Computed values

Formula & Space group & Case & Functional & Remark & Result \\
\hline
Pd-Co-Ni compound PdCoNi₆ & R-3m & - & PET-OMat-S (machine-learned potential) & - & mean atomic volume 11.5 Å3/atom \\
Co₃NiSi₄ (cobalt nickel silicide) & R3 & at 1.5 GPa & GFN1-xTB (tight binding) & - & mean atomic volume 11.6 Å3/atom \\
Hf₅Zr₂N₇ (hafnium zirconium nitride) & C2/m & - & PBE & - & mean atomic volume 11.8 Å3/atom \\
thorium dioxide & Fm-3m & -2% biaxial strain in the (001) plane & r2SCAN & doubtful & hole effective mass mh* harmonically averaged over directions 1.207 m_e \\
Sc₂V₂GeSi & P4mm & - & PBE & - & a-axis lattice constant 3.757 Å; lattice constant c 7.199 Å; crystal density 4.781 g cm⁻³; mean nearest-neighbour distance 2.632 Å; minimum first-shell coordination distance d_min of Ge 2.614 Å; d_max from Ge to its first coordination shell 2.915 Å \\
CrW₃C₂N₂ & Fmm2 & -2.4% biaxial strain in the (001) plane & SevenNet-0 (machine-learned potential) & - & mean atomic volume 9.9 Å3/atom \\
Cu₂In₂O₅ (copper indium oxide) & P6₃/mmc & - & MACE-MPA-0 (machine-learned potential) & without LO-TO splitting & highest-frequency Γ mode without LO–TO splitting 621 cm^-1 \\
Cu-In compound CuIn & P4/mmm & started as Cmmm & LDA & doubtful & average Fermi velocity 12.23 10⁵ m/s \\